Calculated properties

BaCr₂SnO₆ in P4/mmm, on the lattice of BaTi2SnO6
functional: DFT-PBEsol
D(E) averaged from about 0.2 eV below to about 0.2 eV above EF: 0.614 states/eV per atom
spin polarisation near the Fermi level: 99.95 %
maximum site-projected spin moment: 2.003 μ_B

CoNi3Si8 in C2/m, +1% uniaxial strain along [010]
functional: PET-MAD-S 1.6 (machine-learned potential)
cell volume per atom: 13 Å^3/atom